Calculated properties

Compound	Symmetry	Case	Functional	Remark	Result
monoclinic zirconia	P2₁/c	substitutional magnesium impurity at the zirconium site paired with a substitutional germanium impurity at the zirconium site, charge -2, atom: O with 1 Ge at 1.83 Å, 1 Mg at 2.12 Å and 1 Zr at 2.12 Å, 1.8 Å from the defect	PBEsol ΔSCF on r²SCAN geometries	such values missed their lab check	O 1s core-level shift relative to the same site in the perfect crystal -0.42 eV; ΔE_B(O 1s) relative to the perfect-crystal O site average -0.64 eV
rutile TiO2	P42/mnm	Hg on Ti's site, net spin 1 μB at charge +1 and 0 μB at charge 0	r²SCAN + one-dimensional multiphonon theory with HSE06 coupling	one charge is never the lowest (negative U); depends on the cell's size; other routes probably dominate; such values missed their lab check badly, and real capture can be far faster	direct nonradiative multiphonon electron capture cross section at room temperature, initial charge state +1 3.4e-18 cm²
one N atom on a suspended h-BN monolayer with a V_B whose 3 rim atoms are O-substituted	-	-	rev-vdW-DF2 on r²SCAN+rVV10 geometries	barely checked against measurements; bonds of the sheet break open; a lower state that displaces an atom of the sheet isn't counted	deepest-site energy with respect to half a N₂ molecule 4.30 eV; energy of the most stable site referenced to the pristine-sheet adatom -0.30 eV
Mg/Ta co-substituted Pca2₁ HfO₂ (Mg on 3.12% of cation sites, Ta on 6.25% of cation sites)	-	zero stress, single Hf₂₉Ta₂MgO₆₄ SQS cell, homogeneous polarization switching with polar and spacer layers interchanged	DFT-PBEsol	the same calculation in r2SCAN+rVV10 missed its lab check; real films switch at far lower fields	intrinsic coercive field from the maximum slope of the switching path, forward 14.5 MV/cm; intrinsic coercive field from the maximum slope of the switching path, backward 15.5 MV/cm
O/Mo(110) (2×1), θ = 0.5 ML, threefold-hollow adsorption	-	recoil ejection of Mo from the surface, out-of-plane outward kick to Mo, surface bonds 10 Mo-Mo and 2 Mo-O, 1.12 Å below the highest atom, 1.12 nm² cell, T 0 K	r²SCAN molecular dynamics	this method missed its lab check on differences between elements' cohesive energies; it probably has to squeeze past another atom; from the kinematics of one elastic head-on hit from behind, so not a sputtering threshold	minimum He projectile energy E_min for the threshold recoil 75.1 eV; minimum Ne projectile energy E_min for the threshold recoil 20.1 eV; minimum Ar projectile energy E_min for the threshold recoil 13.9 eV; minimum Kr projectile energy E_min for the threshold recoil 11.6 eV; minimum Xe projectile energy E_min for the threshold recoil 11.8 eV; minimum incident electron energy to transfer the threshold recoil energy 371 keV
monolayer SnSSe on monolayer ZrS₂, Se-Sn-S from the bottom, in AbC AbC stacking	-	sites labeled bottom to top, uppercase for anions and lowercase for cations, strained to the same lattice parameter	rev-vdW-DF2	not checked against measurements	E_VBM − E_vac (top side) -6.360 eV; vacuum-aligned CBM (top-side vacuum reference) -5.805 eV
reaction Ir(EtCp)(cod)* → Ir(cyclo[CCH2CH2CHCHCH2CH2CH])(EtCp)* + H* on Ir(211) precovered with 7.7 NH per nm²	-	1.82 nm² cell, cod: 1,5-cyclooctadiene	RPBE//rev-vdW-DF2	an adsorbed state may be short-lived; the reactant is unbound in this method, so this means little	transition-state energy relative to the adsorbed reactant 1.45 eV
antipolar orthorhombic (Pbca) ZrO2 with Na on 6.25% of the cation sites and compensating vacancies on 4.69% of the O sites	-	stress-free, one quasi-random Zr30Na2O61 cell	HSE06 on r²SCAN+rVV10 geometries	not checked against measurements	highest occupied energy level vs. that of the polar Pca2_1 polymorph, aligned on the anions -0.12 eV; conduction band minimum relative to that of the polar Pca21 phase (aligned at the anions) 0.01 eV
reaction Pt(CH3)2(CO)2* → Pt(CH2)(CH3)(CO)2* + H* on Si-terminated PtSi(011) (axes b < a < c) precovered with 3.8 CH3 per nm²	-	slab cell with a surface area of 1.58 nm²	rev-vdW-DF2	this method missed its lab check on clean surfaces' barriers	transition-state energy relative to the adsorbed reactant 1.36 eV; E_TS relative to the gas-phase reactant 0.10 eV; ΔE_a,app (covered − clean), with gas-phase reference states 0.79 eV
lone Zn adatom at a step of Cu(100) whose edge runs along a close-packed row	-	-	r²SCAN+rVV10	-	ΔE(terrace → step foot) -0.391 eV
In-Zn-O in the amorphous phase (In:Zn at. ratio 2:1)	-	O atom (bonded to 2 In and 2 Zn; 3.52 Å from the defect) at an O vacancy holding one H (charge -1; as H on metal; the missing O was bonded to 2 In and 1 Zn; nearest metals In at 1.4 Å, In at 2.0 Å, Zn at 3.1 Å, Zn at 3.2 Å and In at 3.7 Å)	DFT (r2SCAN)	not checked against measurements; a learned potential made the glass; metals trap two of the electrons, and in HSE06 such forms are almost never as stable as charge +1; includes a lasting rearrangement of the glass; without the cell's charged background, about 0.2 eV higher per unit of positive charge; with the core hole its sign may differ	initial-state contribution to the O 1s binding energy shift from the average over O atoms in the defect-free film 0.04 eV; initial-state O 1s core-level binding energy shift relative to the same atom in the defect-free structure 0.10 eV
rutile tin dioxide	P4₂/mnm	substitutional osmium impurity at the tin site, μ_tot(q = +2) = 0 μB, μ_tot(q = +1) = 1 μB, q = +1 in a metastable atomic configuration	hybrid DFT (HSE06)	a lower electronic state was found; such values missed their lab check	lattice relaxation energy in charge state +2, starting from the relaxed structure of charge state +1 0.77 eV; electron–phonon coupling strength (Huang–Rhys factor) in charge state +2, from the geometry of charge state +1 16; effective vibrational energy ħΩ of the charge +2 state along the +2/+1 configuration coordinate 40 meV; lattice relaxation energy in charge state +1, starting from the relaxed structure of charge state +2 0.78 eV; electron–phonon coupling strength (Huang–Rhys factor) in charge state +1, from the geometry of charge state +2 16; effective vibrational energy ħΩ of the charge +1 state along the +2/+1 configuration coordinate 41 meV